Calculated properties

Within AMSET without the carriers' screening of phonons (r2SCAN's bands fitted to HSE06's, with spin-orbit coupling), HfGeTe4 [Cmc2_1] is found to have a μ_h (AMSET, 600 K) of 63 cm²/Vs, a peak thermoelectric power factor (PF) for holes calculated with AMSET at 600 K of 12.7 μW/(cm K²), an AMSET thermopower at 600 K for 10¹⁹ cm⁻³ hole doping of 292 uV/K, a ZT_max (p-type, T = 600 K, κ_ph assumed) of 0.45, an AMSET-calculated p-type mobility at 600 K along the axis with the second-highest mobility of 59 cm²/Vs and a polar optical phonon scattering rate of holes in the pure crystal at 600 K of 53.8 per ps.